{"formula": "ScNbBe2Si2", "sg": "No. 187", "case": "NSP calculation", "xc": "DFT (r2SCAN)", "ρ_calc [g/cc]": 4.25, "cohesive energy Ec [eV/atom]": 5.12, "N(EF) [per eV per atom]": 0.14}
{"formula": "ErTi2Ga4", "sg": "I4/mmm", "xc": "DFT (PBE)", "ρ_calc [g/cc]": 7.25, "energy relative to the most stable decomposition products [meV per atom]": -1, "N(EF) [per eV per atom]": 0.77, "experiment": "density 7.32 g/cm³ (YbMo2Al4 type, X-ray density, powder diffraction)"}
{"formula": "NaEuCl3", "sg": "Cmcm", "xc": "r2SCAN+rVV10", "ρ_calc [g/cc]": 3.85, "energy relative to the most stable decomposition products [meV per atom]": 17, "cohesive energy Ec [eV/atom]": 4.04}
{"formula": "Th2Ni17-type Lu2Co17", "xc": "DFT (r2SCAN)", "ρ_calc [g/cc]": 9.61, "energy relative to the most stable decomposition products [meV per atom]": -4, "cohesive energy Ec [eV/atom]": 4.77, "N(EF) [per eV per atom]": 0.85, "experiment": "density 9.41 g/cm³ (Th2Ni17 type)"}